Simulation summary

DFT-r2SCAN run on Br/Si3/CN slab with +2% strain and electron doping of 25×10¹² cm⁻² finished: Stark contribution to the band-gap shift = 15 meV
Our DFT code (LDA, rigid bands) run on H|Ge1Si1|F at +1% strain with 6×10¹² holes per cm² finished: Stark contribution to the band-gap shift = -7 meV
Quantum ESPRESSO (PBE, charged gate) run on H/Ge1Si2/H stack (1% compressive strain, 1.5E13 electrons/cm²) finished: Stark contribution to the band-gap shift = 88 meV